[rev-vdW-DF2] Sn 3-atom cluster on dimerized Si(100)-(2×1) carrying a single H on every dimer atom, best structure from the search, no reaction with the substrate (remark: the same calculation in r2SCAN+rVV10 missed its lab check; rests on an intact structure that is metastable against reacting with the surface; the program warned about an electronic state; the heaped form may be barely stable, or a saddle): Eb/n relative to isolated gas-phase atoms (positive = bound) = 2.18 eV